Calculated properties

CCSD(T)//ωB97X-D3(BJ) predicts that the gas-phase reaction Nb(CH=CH2)F₄ → NbF₄ + C₂H₃ (remark: not checked against measurements) has a bond dissociation energy at 0 K of 2.77 eV.
CCSD(T)//ωB97X-D3(BJ) predicts that bond scission in a free W(CO)₃(PH₃) molecule to form W(CO)₃ and PH₃ (remark: not checked against measurements) has a bond dissociation energy at 0 K of 1.53 eV.
CCSD(T)//ωB97X-D3(BJ) gives the gas-phase dissociation Mo(NtBu)Cl → Mo(NtBu) + Cl (remark: not checked against measurements; some of this molecule's thresholds have a large triples correction; a ground state's spin is unsure; spin-contaminated) a bond dissociation energy at 0 K of 4.95 eV.
B2GP-PLYP-D3(BJ)//ωB97X-D3(BJ) predicts that the gas-phase dissociation VHEt3 → VHEt2 + C2H5 (remark: not checked against measurements) has a bond dissociation energy at 0 K of 1.95 eV.
CCSD(T)//ωB97X-D3(BJ) predicts that the mono-THF adduct CuCl(thf) dissociating in the gas phase to CuCl and free tetrahydrofuran (thf: tetrahydrofuran) (remark: not checked against measurements) has a bond dissociation energy at 0 K of 1.68 eV.
CCSD(T)//ωB97X-D3(BJ) gives bond scission in a free SnCl₄(PH₃) molecule to form SnCl₄ and PH₃ (remark: not checked against measurements) a bond dissociation energy at 0 K of 0.04 eV.
B2GP-PLYP-D3(BJ)//ωB97X-D3(BJ) predicts that the gas-phase dissociation YEt2(NH2) → YEt(NH2) + C2H5 (remark: not checked against measurements) has a bond dissociation energy at 0 K of 2.67 eV.
r²SCAN-D4//ωB97X-D3(BJ) gives the gas-phase dissociation TiEt4 → TiEt3 + C2H5 (remark: not checked against measurements) a bond dissociation energy at 0 K of 2.48 eV.
CCSD(T)//ωB97X-D3(BJ) predicts that the gas-phase dissociation SiPhF2 → SiF2 + Ph (remark: not checked against measurements) has a bond dissociation energy at 0 K of 2.18 eV.